Computed values

Hf2ZrCoCu2Al3(0 1 0) surface (space group Amm2, No. 38), d_slab = 16.7 Å by HSE12s => DOS within ~0.2 eV of EF 0.527 states/eV per atom
Ca3IrIn3Ge2(10-10) surface (space group P-62m, No. 189), d_slab = 12.6 Å by DFT-PBEsol => DOS within ~0.2 eV of EF 0.610 states/eV per atom
InTaO4 (space group Pnc2), neutral Ta-on-In antisite, 24-atom cell by DFT (LDA) (remark: doubtful) => net spin magnetisation per cell 0.447 μ_B, largest local magnetic moment (spin contribution) 0.190 μ_B
AgZn2AlS4 (space group I-42m), Hg substituting for Al, 1 in 4 by DFT-HSE06 (remark: doubtful) => net spin magnetisation per cell 1 μ_B